DFT results

At the harmonic transition-state theory on rev-vdW-DF2 level, the reaction Ru(CH2CHCH2)2(cod)* → Ru(cyclo[CCH2CH2CHCHCH2CH2CH])(CH2CHCH2)2* + H* on Ru(0001) (cod: 1,5-cyclooctadiene) (remark: this method missed its lab check on barriers; it probably has a faster way to split) shows a log10 of the forward rate constant in s⁻¹ (200 °C) of 7.3, a log10 of the forward rate constant in s⁻¹ (300 °C) of 8.3, a log10 of the forward rate constant in s⁻¹ (400 °C) of 9.0, a log10 of the backward rate constant in s⁻¹ (300 °C, per site at unit coverages) of -15.1 and a log10 of the reaction probability per collision from the gas (300 °C) of 0.0.

According to harmonic transition-state theory on optB88-vdW//rev-vdW-DF2, the reaction cyclo[CH(O)CHCHCHCHCH]* + O* → cyclo[CCHCHCH(O)CHCH]* + OH* on Mo(110) (remark: the same calculation in rev-vdW-DF2 missed its lab check on barriers) has a log10 of the forward rate constant in s⁻¹ (200 °C, per site at unit coverages) of -4.9, a log10 of the forward rate constant in s⁻¹ (300 °C, per site at unit coverages) of -1.8, a log10 of the forward rate constant in s⁻¹ (400 °C, per site at unit coverages) of 0.4 and a log10 of the backward rate constant in s⁻¹ (300 °C, per site at unit coverages) of 8.5.